First-principles data

- FeCo₂S₄ (iron cobalt sulfide) (C2/m): SevenNet-l3i5 (machine-learned potential) frequency of the lowest Γ-point optical mode (negative values denote imaginary frequencies) 105.6 1/cm
- In₅Ga₂As₇ (indium gallium arsenide) (R3m): MACE-MPA-0 (machine-learned potential) frequency of the lowest Γ-point optical mode (negative values denote imaginary frequencies) 24.42 1/cm